DFT results

[harmonic transition-state theory on r2SCAN+rVV10//rev-vdW-DF2] reaction Ru(Me-amd)2(CO)2* + O* → Ru(CH3NC(CH3)NCH2)(Me-amd)(CO)2* + OH* on Ru(0001) precovered with 5.0 O per nm², 1.59 nm² cell, Me-amd: N,N'-dimethylacetamidinate (remark: the same calculation in rev-vdW-DF2 missed its lab check on clean surfaces' barriers; may be too fast, as any rise to the separated fragments isn't counted): log10 of the site-normalized forward rate constant in s⁻¹ at unit coverages, 200 °C = -2.4, log10 of the site-normalized forward rate constant in s⁻¹ at unit coverages, 300 °C = 0.2, log10 of the site-normalized forward rate constant in s⁻¹ at unit coverages, 400 °C = 2.0
[LC-ωPBE-D3(BJ)/SMD//B3LYP-D4 with no outer waters] aqueous conversion of [Cu(NH3)3(H2O)3]³⁺ (octahedral, singlet) to [Cu(NH3)3(H2O)3]³⁺ (octahedral, triplet) (remark: not checked against measurements): ΔG°(25 °C) = 8.9 kJ mol⁻¹